DFT results

Within r2SCAN+rVV10, InSnAgSe3 in No. 63 is found to have a volume of 24.8 Å³ per atom.